Calculated properties

formula, case, theory, remark, initial-state O 1s binding-energy shift (relative to its element's mean in the defect-free film) [eV]
underdense amorphous InGaZnO4 of density 5.53 g/cm³, "O atom (neighbours Zn at 1.93 Å (which has 4 O), Zn at 2.01 Å (4 O), In at 2.17 Å (5 O), In at 2.43 Å (5 O)), pristine, quenched model 1", DFT (r2SCAN), not checked against measurements; a learned potential made the glass, 0.18